GaAs, V_As–Si_As center, charge -1, spin 1/2, about C1 symmetry, nucleus: As with 4 Ga at 2.45 to 2.49 Å, 2.49 Å from the atom with the most spin by r²SCAN on HSE06 geometries (remark: this charge is never the stable one; the isotropic part lacks core polarization; in a test radical the isotropic part was over 25% off the all-electron value) -> Fermi contact hyperfine constant of ⁷⁵As 130 MHz, ⁷⁵As anisotropic HFCC (A∥ − A_iso)/2 17.1 MHz
4H-SiC, B_C–As_Si center, 4H polytype, charge +1, spin 1/2, on the quasi-cubic site of C and the quasi-cubic site of Si, about C1 symmetry, nucleus: As with 3 C at 1.93 Å and 1 B at 1.94 Å, part of the defect, 1.94 Å from the atom with the most spin by r²SCAN on HSE06 geometries (remark: probably depends on the cell's size; the isotropic part lacks core polarization; in a test radical the isotropic part was over 25% off the all-electron value) -> Fermi contact hyperfine constant of ⁷⁵As -36.9 MHz, ⁷⁵As anisotropic HFCC (A∥ − A_iso)/2 -1.71 MHz